Relaxed structures from a DFT study of interstitial Ge at the 90° Shockley partial in Si (Fd-3m)

They can include metastable forms and reference structures, such as a clean host or a free molecule. Learned potentials proposed many of the starting structures, and made any amorphous part.

The defect in the dipole's cell (GeSi576, charge +2, net moment 0.5 μB), relaxed in r2SCAN:
577
Lattice="18.8433 -18.9121 -0.0004 21.0148 18.9121 -0.0003 0 0 15.3992" pbc="T T T"
Si 16.456 -12.984 0.036
Si 23.08 -12.996 0.046
Si 18.671 -12.202 0.035
Si 25.253 -12.165 0.042
Si 11.921 -9.856 0.024
Si 18.629 -9.842 -0.001
Si 25.213 -9.833 -0.002
Si 7.475 -6.662 0.045
Si 9.703 -5.792 0.043
Si 30.717 3.311 0.035
Si 30.715 5.758 0.032
Si 32.942 6.653 0.033
Si 26.254 9.055 0.004
Si 28.494 9.85 0.027
Si 15.157 12.192 0.007
Si 21.756 12.21 0.026
Si 17.341 12.999 0.017
Si 23.972 12.995 0.039
Si 21.01 -16.154 0.09
Si 16.564 -15.344 0.069
Si 9.694 -3.376 0.065
Si 5.072 -2.752 0.098
Si 37.958 -0.39 0.142
Si 35.362 2.772 0.066
Si 8.648 2.895 0.129
Si 4.345 3.564 0.097
Si 17.248 15.351 0.05
Si 23.875 15.356 0.076
Si 19.425 16.163 0.068
Si 4.748 -0.396 0.25
Si 2.495 0.402 0.172
Si 35.697 0.419 0.157
Si 9.095 0.618 0.528
Si 30.787 -0.189 1.233
Si 11.361 0.628 1.427
Si 15.733 -0.397 1.7
Si 13.141 -3.476 1.826
Si 15.438 -2.743 1.828
Si 28.629 -0.599 1.802
Si 22.331 -0.388 1.822
Si 17.991 0.395 1.772
Si 24.561 0.414 1.818
Si 18.278 2.744 1.825
Si 11.776 2.91 1.786
Si 20.513 3.549 1.845
Si 13.989 3.596 1.807
Si 14.052 5.935 1.846
Si 15.285 -9.839 1.925
Si 21.934 -9.85 1.925
Si 28.516 -9.797 1.876
Si 17.516 -9.058 1.919
Si 24.13 -9.049 1.919
Si 30.729 -6.787 1.877
Si 17.543 -6.694 1.883
Si 24.135 -6.708 1.888
Si 13.077 -5.857 1.878
Si 19.773 -5.906 1.881
Si 26.34 -5.949 1.872
Si 32.878 -5.896 1.904
Si 26.373 -3.615 1.855
Si 19.871 -3.546 1.85
Si 32.796 -3.526 1.927
Si 28.59 -2.946 1.859
Si 22.099 -2.743 1.855
Si 24.938 2.753 1.863
Si 27.24 3.493 1.875
Si 20.628 5.909 1.875
Si 27.326 5.869 1.904
Si 29.592 6.612 1.948
Si 16.255 6.708 1.863
Si 22.86 6.699 1.888
Si 9.686 6.799 1.866
Si 16.276 9.055 1.892
Si 22.898 9.062 1.917
Si 11.903 9.808 1.873
Si 25.129 9.846 1.93
Si 18.475 9.853 1.908
Si 18.441 12.209 1.939
Si 17.698 -16.14 2.001
Si 19.898 -15.35 2.005
Si 13.084 -13.011 1.966
Si 19.784 -12.994 1.966
Si 15.315 -12.21 1.956
Si 21.982 -12.203 1.964
Si 10.809 -9.03 1.951
Si 10.822 -6.625 1.956
Si 6.32 -5.891 1.973
Si 6.249 -3.519 2.009
Si 34.978 -2.762 1.975
Si 8.468 -2.652 2.024
Si 31.94 2.692 2.04
Si 5.443 2.766 2.031
Si 34.188 3.529 1.988
Si 7.571 3.66 2.041
Si 7.507 5.991 1.973
Si 29.608 9.022 1.95
Si 25.109 12.216 1.959
Si 20.641 13.001 1.952
Si 20.537 15.358 1.987
Si 22.737 16.149 2.005
Si 1.421 -0.402 2.083
Si 34.65 -0.421 2.102
Si 39.028 0.412 2.062
Si 5.82 0.42 2.194
Si 8.094 -0.315 2.385
Si 32.442 0.414 2.599
Si 12.372 -0.306 3.422
Si 14.664 0.406 3.603
Si 12.02 -2.648 3.742
Si 19.044 -0.4 3.718
Si 25.581 -0.401 3.748
Si 21.285 0.413 3.75
Si 27.806 0.363 3.732
Si 14.994 2.75 3.726
Si 10.773 3.757 3.736
Si 18.629 -9.842 3.848
Si 25.219 -9.828 3.848
Si 14.16 -9.05 3.846
Si 20.843 -9.053 3.845
Si 27.417 -9.054 3.804
Si 14.187 -6.669 3.809
Si 20.864 -6.695 3.812
Si 27.411 -6.735 3.797
Si 29.632 -6.059 3.794
Si 16.438 -5.904 3.803
Si 23.075 -5.897 3.81
Si 29.631 -3.754 3.789
Si 16.534 -3.541 3.763
Si 23.162 -3.543 3.784
Si 18.79 -2.753 3.772
Si 25.377 -2.756 3.78
Si 28.339 2.683 3.809
Si 21.589 2.762 3.776
Si 17.215 3.539 3.752
Si 23.848 3.556 3.792
Si 17.321 5.898 3.784
Si 23.962 5.917 3.816
Si 10.778 6.062 3.779
Si 12.998 6.739 3.775
Si 19.537 6.696 3.802
Si 26.215 6.685 3.83
Si 12.999 9.058 3.795
Si 19.571 9.056 3.829
Si 21.787 9.846 3.844
Si 15.186 9.863 3.805
Si 15.147 12.21 3.822
Si 21.015 -16.152 3.935
Si 16.561 -15.345 3.917
Si 16.454 -12.986 3.886
Si 23.083 -12.993 3.894
Si 18.67 -12.202 3.884
Si 25.256 -12.161 3.891
Si 11.921 -9.851 3.876
Si 7.475 -6.66 3.893
Si 9.703 -5.79 3.891
Si 9.694 -3.375 3.913
Si 31.751 -2.851 3.925
Si 5.074 -2.753 3.944
Si 35.361 2.761 3.923
Si 30.693 3.384 3.929
Si 4.348 3.567 3.945
Si 30.702 5.8 3.897
Si 32.939 6.661 3.89
Si 26.251 9.062 3.854
Si 28.493 9.853 3.875
Si 21.757 12.207 3.872
Si 17.336 13.004 3.862
Si 23.973 12.993 3.888
Si 17.234 15.356 3.903
Si 23.877 15.353 3.922
Si 19.417 16.16 3.911
Si 37.96 -0.393 3.987
Si 2.506 0.404 4.006
Si 35.698 0.403 4.023
Si 8.648 2.895 3.979
Si 4.755 -0.396 4.09
Si 31.294 -0.597 4.433
Si 9.095 0.618 4.377
Si 11.359 0.628 5.276
Si 29.035 -0.603 5.42
Si 15.731 -0.395 5.559
Si 17.989 0.397 5.639
Si 11.775 2.91 5.636
Si 28.516 -9.801 5.725
Si 30.735 -6.794 5.719
Si 17.547 -6.69 5.733
Si 24.153 -6.695 5.737
Si 13.077 -5.853 5.729
Si 19.777 -5.902 5.732
Si 26.359 -5.928 5.718
Si 26.413 -3.59 5.699
Si 13.139 -3.473 5.677
Si 19.878 -3.542 5.702
Si 28.629 -2.899 5.69
Si 15.436 -2.741 5.681
Si 22.109 -2.738 5.708
Si 22.348 -0.385 5.68
Si 24.583 0.419 5.684
Si 18.278 2.746 5.68
Si 24.946 2.761 5.717
Si 27.244 3.516 5.736
Si 13.988 3.598 5.657
Si 20.513 3.55 5.704
Si 14.051 5.937 5.697
Si 20.628 5.91 5.728
Si 16.253 6.713 5.705
Si 22.86 6.7 5.746
Si 9.685 6.796 5.715
Si 16.274 9.062 5.727
Si 11.901 9.804 5.719
Si 17.709 -16.138 5.843
Si 13.093 -13.01 5.815
Si 19.789 -12.989 5.813
Si 15.32 -12.204 5.805
Si 21.987 -12.197 5.812
Si 15.289 -9.834 5.774
Si 21.942 -9.843 5.773
Si 17.52 -9.053 5.768
Si 10.81 -9.022 5.802
Si 24.138 -9.039 5.768
Si 10.822 -6.619 5.806
Si 32.914 -5.982 5.773
Si 6.32 -5.891 5.823
Si 32.862 -3.652 5.812
Si 34.993 -2.761 5.84
Si 34.187 3.532 5.838
Si 27.324 5.887 5.759
Si 7.507 5.99 5.822
Si 29.586 6.644 5.809
Si 29.605 9.043 5.805
Si 22.898 9.063 5.769
Si 25.13 9.844 5.785
Si 18.476 9.852 5.753
Si 18.442 12.206 5.781
Si 25.109 12.215 5.81
Si 20.643 12.998 5.797
Si 20.54 15.354 5.828
Si 22.74 16.147 5.848
Si 19.906 -15.345 5.851
Si 6.248 -3.518 5.858
Si 8.467 -2.652 5.873
Si 1.446 -0.401 5.918
Si 39.068 0.417 5.885
Si 31.96 2.668 5.862
Si 5.442 2.765 5.88
Si 7.57 3.659 5.89
Si 34.648 -0.411 5.976
Si 5.818 0.419 6.042
Si 8.093 -0.315 6.234
Si 32.369 0.335 6.203
Si 12.364 -0.306 7.273
Si 28.051 0.34 7.407
Si 25.754 -0.39 7.532
Si 14.653 0.407 7.453
Si 27.42 -6.732 7.643
Si 29.641 -6.059 7.635
Si 29.653 -3.757 7.617
Si 16.538 -3.536 7.612
Si 23.192 -3.527 7.629
Si 18.796 -2.749 7.622
Si 25.414 -2.734 7.615
Si 12.017 -2.647 7.593
Si 19.067 -0.397 7.578
Si 21.321 0.41 7.616
Si 28.398 2.68 7.632
Si 14.99 2.751 7.576
Si 21.601 2.761 7.631
Si 17.21 3.544 7.601
Si 10.771 3.756 7.586
Si 17.318 5.903 7.63
Si 10.777 6.06 7.629
Si 12.995 6.741 7.627
Si 12.997 9.062 7.648
Si 16.466 -12.976 7.732
Si 23.084 -12.991 7.743
Si 18.68 -12.194 7.732
Si 25.257 -12.159 7.74
Si 11.929 -9.841 7.724
Si 18.637 -9.834 7.697
Si 25.222 -9.826 7.697
Si 27.419 -9.051 7.652
Si 14.166 -9.042 7.695
Si 20.852 -9.045 7.693
Si 7.472 -6.654 7.746
Si 14.191 -6.663 7.658
Si 20.877 -6.686 7.66
Si 16.443 -5.899 7.652
Si 23.092 -5.884 7.657
Si 9.702 -5.788 7.743
Si 30.733 3.41 7.743
Si 23.863 3.55 7.652
Si 30.72 5.818 7.735
Si 23.967 5.913 7.672
Si 19.534 6.699 7.652
Si 26.221 6.678 7.693
Si 32.954 6.676 7.735
Si 19.57 9.058 7.677
Si 26.253 9.059 7.712
Si 15.199 9.829 7.664
Si 21.785 9.849 7.694
Si 28.49 9.862 7.73
Si 15.176 12.16 7.688
Si 21.757 12.209 7.721
Si 17.351 12.991 7.711
Si 23.973 12.994 7.737
Si 17.261 15.342 7.746
Si 21.015 -16.151 7.784
Si 16.58 -15.335 7.761
Si 9.692 -3.374 7.764
Si 31.794 -2.906 7.753
Si 5.074 -2.753 7.794
Si 38.032 -0.392 7.808
Si 35.811 0.423 7.814
Si 35.388 2.77 7.76
Si 8.646 2.894 7.829
Si 4.349 3.568 7.794
Si 23.877 15.354 7.77
Si 19.439 16.156 7.759
Si 4.757 -0.396 7.941
Si 2.509 0.405 7.855
Si 31.386 -0.63 8.109
Si 9.088 0.617 8.229
Si 11.353 0.627 9.128
Ge 29.155 -0.603 9.279
Si 15.725 -0.394 9.403
Si 26.428 -3.584 9.54
Si 13.139 -3.473 9.527
Si 19.891 -3.536 9.546
Si 28.652 -2.922 9.527
Si 15.435 -2.74 9.529
Si 22.127 -2.733 9.549
Si 22.449 -0.387 9.52
Si 17.98 0.401 9.479
Si 24.742 0.393 9.514
Si 18.274 2.751 9.527
Si 11.772 2.908 9.486
Si 13.985 3.597 9.508
Si 14.049 5.936 9.547
Si 15.298 -9.823 9.622
Si 21.945 -9.841 9.623
Si 28.516 -9.799 9.574
Si 17.528 -9.045 9.617
Si 24.141 -9.037 9.617
Si 30.732 -6.781 9.575
Si 17.555 -6.683 9.581
Si 24.159 -6.693 9.584
Si 32.927 -6.007 9.618
Si 13.078 -5.852 9.578
Si 19.786 -5.895 9.579
Si 26.365 -5.923 9.563
Si 32.883 -3.684 9.647
Si 24.986 2.745 9.566
Si 27.289 3.467 9.583
Si 20.511 3.554 9.55
Si 20.625 5.913 9.577
Si 27.346 5.854 9.61
Si 16.256 6.7 9.561
Si 22.858 6.703 9.594
Si 9.684 6.797 9.565
Si 16.283 9.042 9.587
Si 22.896 9.066 9.62
Si 11.898 9.813 9.573
Si 18.479 9.847 9.606
Si 25.127 9.848 9.636
Si 18.45 12.2 9.633
Si 20.648 12.997 9.65
Si 17.713 -16.135 9.693
Si 19.909 -15.343 9.702
Si 13.114 -12.99 9.659
Si 19.792 -12.987 9.663
Si 15.336 -12.19 9.652
Si 21.989 -12.196 9.662
Si 10.812 -9.021 9.651
Si 10.822 -6.618 9.656
Si 6.318 -5.89 9.677
Si 6.245 -3.517 9.711
Si 35.013 -2.773 9.671
Si 8.465 -2.652 9.725
Si 34.807 -0.407 9.744
Si 32.609 0.403 9.716
Si 39.081 0.421 9.738
Si 32.005 2.704 9.659
Si 5.44 2.765 9.732
Si 34.22 3.558 9.675
Si 7.569 3.659 9.741
Si 7.506 5.99 9.672
Si 29.597 6.641 9.652
Si 29.608 9.041 9.653
Si 25.106 12.218 9.662
Si 20.551 15.353 9.681
Si 22.748 16.149 9.701
Si 1.454 -0.399 9.773
Si 5.811 0.418 9.897
Si 8.087 -0.315 10.088
Si 12.364 -0.306 11.123
Si 14.654 0.407 11.302
Si 12.017 -2.648 11.443
Si 19.069 -0.397 11.401
Si 25.856 -0.409 11.431
Si 28.243 0.293 11.396
Si 21.324 0.409 11.418
Si 14.99 2.75 11.426
Si 10.77 3.756 11.436
Si 18.637 -9.834 11.547
Si 25.223 -9.822 11.546
Si 14.169 -9.04 11.543
Si 20.851 -9.045 11.542
Si 27.422 -9.043 11.501
Si 14.192 -6.662 11.507
Si 20.877 -6.685 11.507
Si 27.423 -6.721 11.492
Si 29.644 -6.026 11.495
Si 16.445 -5.899 11.5
Si 23.092 -5.886 11.504
Si 29.646 -3.712 11.487
Si 16.541 -3.536 11.458
Si 23.193 -3.526 11.473
Si 18.799 -2.748 11.464
Si 25.418 -2.741 11.461
Si 28.444 2.661 11.508
Si 21.603 2.76 11.469
Si 17.21 3.543 11.454
Si 23.867 3.546 11.481
Si 17.318 5.901 11.489
Si 23.969 5.91 11.513
Si 10.775 6.06 11.479
Si 12.994 6.74 11.477
Si 19.534 6.699 11.504
Si 26.225 6.672 11.529
Si 12.996 9.061 11.497
Si 19.57 9.058 11.532
Si 15.2 9.818 11.516
Si 21.784 9.85 11.547
Si 15.181 12.147 11.536
Si 21.013 -16.151 11.639
Si 16.581 -15.334 11.613
Si 16.467 -12.975 11.582
Si 23.084 -12.991 11.594
Si 18.68 -12.194 11.583
Si 25.257 -12.157 11.59
Si 11.932 -9.838 11.572
Si 7.474 -6.66 11.597
Si 9.702 -5.79 11.593
Si 9.691 -3.375 11.615
Si 31.809 -2.884 11.554
Si 5.072 -2.751 11.649
Si 31.69 -0.553 11.55
Si 35.387 2.775 11.609
Si 30.762 3.404 11.569
Si 4.348 3.567 11.646
Si 30.735 5.812 11.571
Si 32.963 6.68 11.58
Si 26.255 9.054 11.556
Si 28.493 9.853 11.581
Si 21.756 12.21 11.576
Si 17.353 12.987 11.56
Si 23.972 12.996 11.591
Si 17.269 15.339 11.586
Si 23.875 15.357 11.626
Si 19.443 16.158 11.609
Si 38.038 -0.388 11.663
Si 2.497 0.404 11.72
Si 35.82 0.427 11.669
Si 8.645 2.894 11.679
Si 4.748 -0.395 11.799
Si 9.089 0.617 12.079
Si 11.354 0.628 12.978
Si 15.734 -0.396 13.248
Si 22.39 -0.388 13.337
Si 17.993 0.396 13.318
Si 24.65 0.4 13.306
Si 11.773 2.909 13.336
Si 28.513 -9.799 13.423
Si 30.726 -6.783 13.423
Si 17.551 -6.686 13.43
Si 24.133 -6.716 13.436
Si 26.334 -5.961 13.418
Si 13.078 -5.855 13.428
Si 19.782 -5.899 13.427
Si 26.352 -3.636 13.398
Si 13.141 -3.475 13.376
Si 19.885 -3.54 13.393
Si 28.552 -2.976 13.405
Si 15.438 -2.742 13.376
Si 22.119 -2.738 13.393
Si 28.939 -0.691 13.446
Si 32.623 0.431 13.394
Si 18.279 2.746 13.375
Si 24.967 2.745 13.402
Si 20.514 3.549 13.393
Si 27.271 3.478 13.414
Si 13.986 3.598 13.357
Si 14.049 5.937 13.397
Si 20.628 5.909 13.425
Si 16.254 6.708 13.418
Si 22.861 6.699 13.438
Si 9.684 6.797 13.415
Si 11.896 9.811 13.421
Si 17.702 -16.139 13.55
Si 13.107 -12.989 13.51
Si 19.784 -12.994 13.515
Si 15.332 -12.194 13.503
Si 21.982 -12.205 13.513
Si 21.933 -9.852 13.473
Si 15.295 -9.827 13.473
Si 24.128 -9.054 13.467
Si 10.811 -9.028 13.501
Si 17.525 -9.049 13.467
Si 10.822 -6.623 13.506
Si 32.921 -6.013 13.456
Si 6.319 -5.891 13.526
Si 32.887 -3.689 13.457
Si 35.014 -2.785 13.512
Si 31.995 2.709 13.501
Si 34.214 3.56 13.526
Si 27.339 5.858 13.45
Si 7.505 5.99 13.522
Si 29.601 6.612 13.499
Si 29.611 9.023 13.504
Si 16.276 9.054 13.45
Si 22.898 9.063 13.468
Si 25.129 9.845 13.482
Si 18.476 9.852 13.46
Si 18.444 12.206 13.489
Si 25.108 12.216 13.511
Si 20.642 13.001 13.504
Si 20.541 15.358 13.538
Si 19.9 -15.349 13.556
Si 6.247 -3.518 13.562
Si 8.466 -2.652 13.575
Si 1.429 -0.4 13.64
Si 34.787 -0.428 13.581
Si 39.042 0.414 13.617
Si 5.44 2.765 13.583
Si 7.569 3.659 13.591
Si 22.74 16.151 13.556
Si 5.812 0.419 13.749
Si 8.089 -0.315 13.939
Si 31.048 -0.757 14.499
Si 12.37 -0.307 14.97
Si 14.661 0.405 15.148
Si 27.795 0.315 15.235
Si 27.398 -6.745 15.346
Si 16.44 -5.904 15.35
Si 29.587 -3.776 15.329
Si 16.538 -3.54 15.308
Si 23.155 -3.547 15.333
Si 31.718 -2.902 15.309
Si 18.797 -2.753 15.314
Si 25.368 -2.765 15.323
Si 12.02 -2.648 15.292
Si 19.063 -0.4 15.252
Si 25.568 -0.411 15.278
Si 21.314 0.408 15.269
Si 14.993 2.749 15.274
Si 21.598 2.758 15.317
Si 17.214 3.54 15.301
Si 23.859 3.546 15.327
Si 10.773 3.759 15.286
Si 17.321 5.898 15.337
Si 10.777 6.064 15.328
Si 12.996 6.742 15.326
Si 12.996 9.064 15.346
Si 14.161 -9.052 15.394
Si 20.842 -9.055 15.393
Si 27.411 -9.062 15.354
Si 14.188 -6.67 15.358
Si 20.862 -6.697 15.36
Si 29.62 -6.078 15.354
Si 23.072 -5.902 15.357
Si 28.344 2.637 15.352
Si 23.968 5.909 15.36
Si 19.536 6.698 15.351
Si 26.222 6.675 15.375
Si 19.57 9.058 15.381
Si 21.785 9.849 15.395
Si 15.189 9.851 15.376
